Computed values

r2SCAN meta-GGA predicts that In15.8Sn11Ge5.9Ga4O63.4 glass (remark: a learned potential made the glass) has a static dielectric constant of 14.6.
r2SCAN meta-GGA gives amorphous Si54N40H6 at 2.490 g/cm³ (remark: a learned potential made the glass) a static dielectric constant of 10.9.
r2SCAN meta-GGA predicts that Si24Ba14.1O62 glass (remark: a learned potential made the glass) has a static dielectric constant of 9.00.
r2SCAN meta-GGA gives Al16.9Hf9.2Si8.1Y4.2O51.7N9.8 glass (remark: a learned potential made the glass) a static dielectric constant of 11.3.
r2SCAN meta-GGA gives amorphous Sn73Si14In13 oxide (remark: a learned potential made the glass) a static dielectric constant of 13.4.
r2SCAN meta-GGA gives Si20.7Al10Zr5O59.8N4.5 glass (remark: a learned potential made the glass) a static dielectric constant of 6.86.
r2SCAN meta-GGA gives GeAsTeS glass (atomic ratio Ge:As:Te:S = 37:22:16:25) (remark: a learned potential made the glass) a static dielectric constant of 18.2.
r2SCAN meta-GGA predicts that La18.2Hf7.3Y5.8Ta5.1O63.5 glass (remark: a learned potential made the glass) has a static dielectric constant of 22.5.
r2SCAN meta-GGA gives amorphous Ga-In-Zn-O (cation ratio Ga:In:Zn = 55:23:22) (remark: a learned potential made the glass) a static dielectric constant of 12.3.
r2SCAN meta-GGA gives SiTe glass (atomic ratio Si:Te = 17:83) (remark: a learned potential made the glass) a static dielectric constant of 22.1.
r2SCAN meta-GGA gives Ga25.2In11.4Sn2.8O60.6 glass (remark: a learned potential made the glass) a static dielectric constant of 12.5.
r2SCAN meta-GGA predicts that amorphous Al48Hf42Si5Zr5 oxynitride with 33% N (remark: a learned potential made the glass) has a static dielectric constant of 15.2.